Computed values

silver copper selenide (Ag3CuSe2) (Ibam, no. 72) | r2SCAN shifted to the HSE06 gap | refractive index n along [100] at λ = 589 nm: 3.50 | index of refraction for b-polarized light (589 nm): 4.17 | refractive index at 589 nm for light polarized along c: 4.32
C10H10Cl4OTi2 (P21/c) | r2SCAN+rVV10 shifted to the HSE06 gap | index of refraction at 50° to the a-axis for a wavelength of 589 nm: 1.91 | refractive index at 14° from [001] at a wavelength of 589 nm: 1.93 | index of refraction for b-polarized light (589 nm): 1.94
RbTaWO6 (Ima2) | r2SCAN shifted to the HSE06 gap | refractive index n along [100] at λ = 589 nm: 2.12 | index of refraction for b-polarized light (589 nm): 2.10 | refractive index at 589 nm for light polarized along c: 2.05
lithium dysprosium bismuth sulfide (Li4Dy3BiS8) (R-3m, no. 166) | r2SCAN shifted to the HSE06 gap | ordinary-ray index of refraction at a wavelength of 589 nm: 2.66 | refractive index at 589 nm for light polarized along c: 2.52
lithium cobalt nitride (Li8CoN3) (C2/m, no. 12) | r2SCAN shifted to the HSE06 gap | refractive index at 16° from [001] at a wavelength of 589 nm: 2.68 | index of refraction at 24° to the a-axis for a wavelength of 589 nm: 2.77 | n (λ = 589 nm, E at 27° to b): 3.00
Co(C4H6N8)(N3)2 (P-1) | r2SCAN+rVV10 shifted to the HSE06 gap | n (λ = 589 nm, E at 39° to b): 1.54 | refractive index at 21° from [001] at a wavelength of 589 nm: 1.75 | index of refraction at 10° to the a-axis for a wavelength of 589 nm: 2.19
sodium thallium vanadium bromide (Na3Tl3VBr8) (R-3m, no. 166) | r2SCAN+U+rVV10 shifted to the HSE06 gap | ordinary-ray index of refraction at a wavelength of 589 nm: 1.93 | refractive index at 589 nm for light polarized along c: 2.03
lithium nickel gallium oxide (Li2Ni3GaO8) (C2/m, no. 12) | r2SCAN+U shifted to the HSE06 gap | index of refraction at 21° to the a-axis for a wavelength of 589 nm: 2.55 | refractive index at 55° from [001] at a wavelength of 589 nm: 2.75 | index of refraction for b-polarized light (589 nm): 2.79
magnesium beryllium sulfide (MgBeS2) (P-4m2, no. 115) | r2SCAN shifted to the HSE06 gap | ordinary-ray index of refraction at a wavelength of 589 nm: 2.15 | refractive index at 589 nm for light polarized along c: 2.16
HgN2F2 (C2/m, no. 12) | r2SCAN+rVV10 shifted to the HSE06 gap | index of refraction at 44° to the a-axis for a wavelength of 589 nm: 1.57 | index of refraction for b-polarized light (589 nm): 1.58 | refractive index at 37° from [001] at a wavelength of 589 nm: 1.66
C10H5BrF6O3S (P-1, no. 2) | r2SCAN+rVV10 shifted to the HSE06 gap | n (λ = 589 nm, E at 28° to b): 1.55 | index of refraction at 45° to the a-axis for a wavelength of 589 nm: 1.80 | refractive index at 45° from [001] at a wavelength of 589 nm: 1.87
C16H16N2O4Se (C2/c, no. 15) | r2SCAN+rVV10 shifted to the HSE06 gap | refractive index at 46° from [001] at a wavelength of 589 nm: 1.57 | index of refraction for b-polarized light (589 nm): 1.90 | index of refraction at 43° to the a-axis for a wavelength of 589 nm: 2.27
KSrPS4 (Pnma, no. 62) | r2SCAN+rVV10 shifted to the HSE06 gap | refractive index n along [100] at λ = 589 nm: 2.09 | index of refraction for b-polarized light (589 nm): 2.10 | refractive index at 589 nm for light polarized along c: 2.11
rubidium iron tin bromide (RbFe2SnBr8) (P1, no. 1) | r2SCAN+U+rVV10 shifted to the HSE06 gap | index of refraction at 48° to the a-axis for a wavelength of 589 nm: 2.23 | n (λ = 589 nm, E at 29° to b): 2.27 | refractive index at 23° from [001] at a wavelength of 589 nm: 2.29
ZnUO4 (Cmmm) | r2SCAN shifted to the HSE06 gap | refractive index n along [100] at λ = 589 nm: 2.31 | index of refraction for b-polarized light (589 nm): 2.08 | refractive index at 589 nm for light polarized along c: 2.34
CaBr2·H2O (Pnma) | r2SCAN+rVV10 shifted to the HSE06 gap | refractive index n along [100] at λ = 589 nm: 1.85 | index of refraction for b-polarized light (589 nm): 1.88 | refractive index at 589 nm for light polarized along c: 1.88
Sb2Se2BrCl (P3m1, no. 156) | r2SCAN+rVV10 shifted to the HSE06 gap | ordinary-ray index of refraction at a wavelength of 589 nm: 3.90 | refractive index at 589 nm for light polarized along c: 3.26
sodium lead plutonium oxide (NaPb2PuO6) (R3, no. 146) | r2SCAN shifted to the HSE06 gap | ordinary-ray index of refraction at a wavelength of 589 nm: 2.61 | refractive index at 589 nm for light polarized along c: 2.48
C14H8N6O4Pb (P21212) | r2SCAN+rVV10 shifted to the HSE06 gap | refractive index n along [100] at λ = 589 nm: 2.22 | index of refraction for b-polarized light (589 nm): 2.24 | refractive index at 589 nm for light polarized along c: 1.76
C21H17ClFN3O2 (P1) | r2SCAN+rVV10 shifted to the HSE06 gap | n (λ = 589 nm, E at 32° to b): 1.63 | refractive index at 11° from [001] at a wavelength of 589 nm: 1.87 | index of refraction at 41° to the a-axis for a wavelength of 589 nm: 1.95
barium bismuth protactinium sulfide (Ba2BiPaS6) (C2/m, no. 12) | r2SCAN shifted to the HSE06 gap with spin–orbit coupling | index of refraction for b-polarized light (589 nm): 3.05 | index of refraction at 20° to the a-axis for a wavelength of 589 nm: 3.07 | refractive index at 16° from [001] at a wavelength of 589 nm: 3.08
Sr2Cu(AsO4)2 (C2/m, no. 12) | r2SCAN shifted to the HSE06 gap | refractive index at 589 nm for light polarized along c: 1.66 | refractive index along a* (λ = 589 nm): 1.72 | index of refraction for b-polarized light (589 nm): 1.73
Sr6N3H2Br (P-3m1) | r2SCAN shifted to the HSE06 gap | ordinary-ray index of refraction at a wavelength of 589 nm: 2.29 | refractive index at 589 nm for light polarized along c: 2.37
aluminum selenide (Al2Se3) (Imm2, no. 44) | r2SCAN+rVV10 shifted to the HSE06 gap | refractive index n along [100] at λ = 589 nm: 2.43 | index of refraction for b-polarized light (589 nm): 2.48 | refractive index at 589 nm for light polarized along c: 2.49
Ag2AlBS4 (I-4, no. 82) | r2SCAN shifted to the HSE06 gap | ordinary-ray index of refraction at a wavelength of 589 nm: 2.55 | refractive index at 589 nm for light polarized along c: 2.47
lithium zirconium fluoride (Li3Zr4F19) (P-1, no. 2) | r2SCAN shifted to the HSE06 gap | n (λ = 589 nm, E at 45° to b): 1.49 | refractive index at 39° from [001] at a wavelength of 589 nm: 1.51 | index of refraction at 29° to the a-axis for a wavelength of 589 nm: 1.52
Bi2Te2BrCl (P3m1) | r2SCAN+rVV10 shifted to the HSE06 gap | ordinary-ray index of refraction at a wavelength of 589 nm: 3.79 | refractive index at 589 nm for light polarized along c: 3.27
indium gallium sulfide (InGaS3) (Cmc21, no. 36) | r2SCAN+rVV10 shifted to the HSE06 gap | refractive index n along [100] at λ = 589 nm: 2.62 | index of refraction for b-polarized light (589 nm): 2.55 | refractive index at 589 nm for light polarized along c: 2.65
RbLiPu2Br8 (P2/m) | r2SCAN+rVV10 shifted to the HSE06 gap | index of refraction at 35° to the a-axis for a wavelength of 589 nm: 1.73 | refractive index at 40° from [001] at a wavelength of 589 nm: 1.82 | index of refraction for b-polarized light (589 nm): 1.82
iron oxide (Fe13O15) (P-1, no. 2) | r2SCAN+U shifted to the HSE06 gap | refractive index at 33° from [001] at a wavelength of 589 nm: 2.41 | index of refraction at 51° to the a-axis for a wavelength of 589 nm: 2.94 | index of refraction at 39° to the a-axis for a wavelength of 589 nm: 3.39
Ca4SnS5 (I4/mmm) | r2SCAN shifted to the HSE06 gap | ordinary-ray index of refraction at a wavelength of 589 nm: 3.08 | refractive index at 589 nm for light polarized along c: 2.62
intermetallic RbK2LiPb4 (Cmcm, no. 63) | r2SCAN shifted to the HSE06 gap | refractive index n along [100] at λ = 589 nm: 3.49 | index of refraction for b-polarized light (589 nm): 4.78 | refractive index at 589 nm for light polarized along c: 3.88